methyl-terminated amorphous SiO2 with residual OH (2.8 Si-CH3 and 1.4 OH per nm²), a model of SiOCH, reaction O-[C3H9Si]* + Si(OH)(OtBu)3 → O-Si(OtBu)3* + [C3H9Si]OH (Si(OH)(OtBu)3 = tris(tert-butoxy)(hydroxy)silane) at a full inhibitor layer of (dimethylamino)trimethylsilane (bound by SiMe3(NMe2) + H* → SiC3H9* + C2H7N; 0.7 per nm²), 1.45 nm² supercell, gas pressure 10 Pa | transition-state theory on rev-vdW-DF2//r2SCAN+rVV10 (remark: not checked against measurements; a higher saddle may lie on the way; from a constrained structure, not a true saddle; one patch of a glass that a learned potential made; the slab may have a lower form; with estimated vibrations) | log10[k(250 °C)/s⁻¹] for the adsorbed precursor state reacting -19.4
clean (100) facet of Cu, (cyclopentadienyl)tris(dimethylamido)hafnium adsorbed, 1.01 nm² supercell, gas pressure 10 Pa | transition-state theory on rev-vdW-DF2//r2SCAN+rVV10 (remark: this method missed its lab check on desorption; crowded by its periodic images; the adsorbed molecule has a nearly broken bond) | log10(θ) at adsorption-desorption equilibrium for the intact molecule, 250 °C, reactions ignored -3.9
bare NiAl(110), reaction MoO2Cl2 → MoO2Cl* + Cl* at a full inhibitor layer of butanethiol (bound by BuSH → C4H9S* + ½ H2; 6.5 per nm²), 0.92 nm² cell, gas at 10 Pa | transition-state theory on r2SCAN+rVV10 (remark: not checked against measurements; a product has no bond to the surface, and might desorb; an inhibitor lifts off the surface, over an unknown barrier; from a constrained structure, not a true saddle; includes a rearrangement of the surface; the inhibitors move aside, over an unknown barrier; the top may be a constrained point on the way into the layer; with estimated vibrations) | log10(k_rev/s⁻¹) at 400 °C 3.4
a-HfO2 with a surface OH coverage of 6.7 per nm², reaction [C6H6N]* + HfCpCl3 → Cl* + [C6H6N]Hf(C5H5)Cl2 (HfCpCl3 = trichloro(cyclopentadienyl)hafnium) at a full inhibitor layer of aniline (bound by aniline + OH* → C6H6N* + H2O; 4.2 per nm²), less one molecule per cell,, supercell area of 1.19 nm² | ωB97M-V//r2SCAN+rVV10 (remark: not checked against measurements; one patch of a glass that a learned potential made) | ΔE_r for non-interacting reactants going to non-interacting products 0.24 eV
Cl-covered Si0.5Ge0.5(100)-(2×1) in which both atoms of every dimer carry one Cl each, SiH3Cl adsorbed, supercell area of 1.22 nm² | optB88-vdW//r2SCAN+rVV10 (remark: not checked against measurements; one random arrangement of the alloy) | energy change on adsorption of the intact molecule (negative if bound) -0.27 eV
clean (0001) facet of Ru, reaction [C5H6O2]H* + HfCpCl3 → [C5H6O2]Hf(C5H5)Cl2* + HCl (HfCpCl3 = trichloro(cyclopentadienyl)hafnium) at a full inhibitor layer of acetylacetone (enol) (bound by Hacac → C5H7O2* + ½ H2; 2.5 per nm²), 1.57 nm² supercell, gas pressure 10 Pa | transition-state theory on optB88-vdW//r2SCAN+rVV10 (remark: not checked against measurements; from a constrained structure, not a true saddle; the products lie above the transition state; with estimated vibrations) | log₁₀ of the net reaction rate per surface site (s⁻¹) at 150 °C, side reactions ignored -0.8 | log₁₀ of the net reaction rate per surface site (s⁻¹) at 250 °C, side reactions ignored -1.0 | log₁₀ of the net reaction rate per surface site (s⁻¹) at 350 °C, side reactions ignored -1.2
clean (110) facet of W, MoF6 adsorbed on a full inhibitor layer of butanal (bound by butanal → C4H7O* + ½ H2; 4.0 per nm²), less one molecule per cell,, supercell area of 1.48 nm² | r2SCAN+rVV10 | shortest F–W distance between the molecule and the surface (F in the molecule, W in the surface) 1.98 Å | height of the precursor Mo atom above the topmost heavy atom of the undisturbed layer -1.4 Å | Bader charge of the adsorbate -1.48 e
AlN(0001), with NH2 on three in four of the top Al atoms and NH3 on the rest, carrying the product of Mo(cht)(CO)3 → Mo(cht)(CO)2* + CO, reaction Mo(cht)(CO)2* + H2 → Mo(cht)(CO)(H2)* + CO, supercell area of 1.00 nm² | rev-vdW-DF2//r2SCAN+rVV10 (remark: not checked against measurements; the ligand could probably leave far faster unaided; the polar slab has an unscreened field) | reaction barrier from the adsorbed state 2.02 eV | ΔE_TS (vs. separated reactants) 1.93 eV
amorphous MoO3 with an OH density of 4.1 nm⁻², as a model of native Mo oxide, reaction [C4H10O3P]* + Ru(tmm)(CO)3 → [C4H10O3P]Ru(tmm)(CO)2* + CO (Ru(tmm)(CO)3 = tricarbonyl(trimethylenemethane)ruthenium) at a full inhibitor layer of butylphosphonic acid (bound by BuPO3H2 + OH* → PC4H10O3* + H2O; 3.4 per nm²), supercell area of 1.46 nm² | optB88-vdW//r2SCAN+rVV10 (remark: not checked against measurements; one patch of a glass that a learned potential made) | reaction energy before product desorption, relative to the separated reactants 0.74 eV | ΔE_r for non-interacting reactants going to non-interacting products 0.93 eV
GaN(0001), with OH on three in four of the top Ga atoms and H2O on the rest, reaction Mo(CO)6 → Mo(CO)5* + CO, 1.05 nm² cell, gas at 10 Pa | transition-state theory on HSE06-D3(BJ)//r2SCAN+rVV10 (remark: not checked against measurements; the polar slab has an unscreened field; the slab has a lower form) | k_B T² d ln k_des/dT for the gaseous product at 250 °C 0.11 eV | log10[k_des(product) (s⁻¹)] at 250 °C 12.7
bare TiN(100), reaction Mo(cht)(CO)3 → Mo(cht)(CO)2* + CO* (and then CO leaves to the gas; Mo(cht)(CO)3 = tricarbonyl(cycloheptatriene)molybdenum) at a full inhibitor layer of ethanol (bound by EtOH → C2H5O* + ½ H2; 6.7 per nm²), 1.78 nm² cell, gas at 10 Pa | transition-state theory on optB88-vdW//r2SCAN+rVV10 (remark: not checked against measurements; a higher saddle may lie on the way; from a constrained structure, not a true saddle; its electronic state is in doubt; with estimated vibrations) | Arrhenius activation energy of the surface reaction starting from the adsorbed state at 250 °C 2.29 eV | log10[k(250 °C)/s⁻¹] for the adsorbed precursor state reacting -11.2
amorphous Al2O3 with 7.2 OH per nm², reaction [C6H6N]* + WOCl4 → Cl* + [C6H6N]WOCl3 at a full inhibitor layer of aniline (bound by aniline + OH* → C6H6N* + H2O; 4.5 per nm²), less one molecule per cell,, 1.11 nm² cell | HSE06-D3(BJ)//r2SCAN+rVV10 (remark: not checked against measurements; one patch of a glass that a learned potential made; the slab has a lower form) | ΔE_r for non-interacting reactants going to non-interacting products -0.34 eV
bare TaN(100) (cubic, distorted), trichloro(cyclopentadienyl)hafnium adsorbed, 1.54 nm² supercell, gas pressure 10 Pa | transition-state theory on optB88-vdW//r2SCAN+rVV10 (remark: not checked against measurements; a structure isn't fully relaxed; its electronic state is in doubt; the ideal slab's distortion is peculiar to this cell) | log10(θ) at adsorption-desorption equilibrium for the intact molecule, 250 °C, reactions ignored 0.0
bare C54-TiSi2(001), reaction Hf(NMe2)4 → C8H23HfN4* + H* (by C-H scission; Hf(NMe2)4 = tetrakis(dimethylamido)hafnium) at a full inhibitor layer of bis(dimethylamino)dimethylsilane (bound by SiMe2(NMe2)2 → SiC4H12N* + C2H6N*; 1.3 per nm²), 1.57 nm² cell, gas at 10 Pa | transition-state theory on r2SCAN+rVV10 (remark: not checked against measurements; the slab has a lower form; with estimated vibrations) | log10[k(250 °C)/s⁻¹] for the adsorbed precursor state reacting -5.9 | log10 of the reaction probability at 250 °C -19.5
clean (110) facet of Mo, reaction MoCl5 → MoCl4* + Cl* at a full inhibitor layer of benzenethiol (bound by PhSH → C6H5S* + ½ H2; 2.0 per nm²), less one molecule per cell,, supercell area of 1.54 nm² | r2SCAN+rVV10 (remark: not checked against measurements) | ΔE_TS (vs. separated reactants) -6.95 eV | reaction barrier from the adsorbed state 0.08 eV | reaction energy before product desorption, relative to the separated reactants -7.10 eV
dimerized Si(100)-(2×1) slab bearing one NH2 per dimer along one side of the row and one H per dimer along the other, reaction Si-H* + HfCl4 → Si-HfCl3* + HCl, supercell area of 1.18 nm² | r2SCAN+rVV10 (remark: not checked against measurements) | reaction energy before product desorption, relative to the separated reactants 0.40 eV | ΔE_r for non-interacting reactants going to non-interacting products 0.77 eV | ΔE, separated reactants → separated products, annealed surface 0.63 eV | energy required to desorb the gaseous product 0.37 eV
a-TiO2 with a surface OH coverage of 4.1 per nm², reaction O-[C3H9Si]* + TiCl4 → O-TiCl3* + [C3H9Si]Cl at a full inhibitor layer of (dimethylamino)trimethylsilane (bound by SiMe3(NMe2) + H* → SiC3H9* + C2H7N; 3.4 per nm²), 1.46 nm² supercell, gas pressure 10 Pa | transition-state theory on HSE06-D3(BJ)//r2SCAN+rVV10 (remark: not checked against measurements; one patch of a glass that a learned potential made; with estimated vibrations) | log₁₀ of the net reaction rate per surface site (s⁻¹) at 150 °C, side reactions ignored -4.2 | log₁₀ of the net reaction rate per surface site (s⁻¹) at 250 °C, side reactions ignored -2.9 | log₁₀ of the net reaction rate per surface site (s⁻¹) at 350 °C, side reactions ignored -2.6
beta-Si3N4 (0001) with 6.0 OH and 6.0 NH groups per nm², reaction O-[C4H12NSi]* + MoCl5 → O-MoCl4* + [C4H12NSi]Cl at a full inhibitor layer of bis(dimethylamino)dimethylsilane (bound by SiMe2(NMe2)2 + H* → SiC4H12N* + C2H7N; 2.0 per nm²), 1.50 nm² supercell, gas pressure 10 Pa | transition-state theory on r2SCAN+rVV10 (remark: not checked against measurements; an unconfirmed saddle; the separated products may be too high; the slab has a lower form; with estimated vibrations) | log₁₀ of the net reaction rate per surface site (s⁻¹) at 250 °C, side reactions ignored -29.3 | log₁₀ of the net reaction rate per surface site (s⁻¹) at 400 °C, side reactions ignored -22.9 | log₁₀ of the net reaction rate per surface site (s⁻¹) at 550 °C, side reactions ignored -18.8
pristine TiC(100), reaction Hf(NEtMe)4 → C12H31HfN4* + H* (by C-H scission; Hf(NEtMe)4 = tetrakis(ethylmethylamido)hafnium), 1.21 nm² supercell, gas pressure 10 Pa | transition-state theory on optB88-vdW//r2SCAN+rVV10 (remark: r2SCAN+rVV10 missed its lab check on sticking probabilities; crowded by its periodic images) | log10[k(250 °C)/s⁻¹] for the adsorbed precursor state reacting 4.6
hydroxylated wz-ZnO(0001) slab with a bridging OH surface density of 5.6 nm⁻², Mo(CO)6 adsorbed, 1.08 nm² supercell, gas pressure 10 Pa | transition-state theory on HSE06-D3(BJ)//r2SCAN+rVV10 (remark: not checked against measurements; the polar slab has an unscreened field) | log10(θ) at adsorption-desorption equilibrium for the intact molecule, 250 °C, reactions ignored -7.8
bare NiSi(010), in the setting Pnma, whose b is the shortest axis, reaction MoCl5 → MoCl4* + Cl* at a full inhibitor layer of (dimethylamino)trimethylsilane (bound by SiMe3(NMe2) → SiC5H14N* + ½ H2; 0.9 per nm²), 1.13 nm² cell, gas at 10 Pa | transition-state theory on rev-vdW-DF2//r2SCAN+rVV10 (remark: not checked against measurements; an unconfirmed saddle; the slab has a lower form; with estimated vibrations) | Arrhenius activation energy of the surface reaction starting from the adsorbed state at 400 °C 0.26 eV | log10[k(400 °C)/s⁻¹] for the adsorbed precursor state reacting 11.2 | base-10 logarithm of the per-site forward rate in s⁻¹ at 400 °C, assuming no reverse reaction 4.1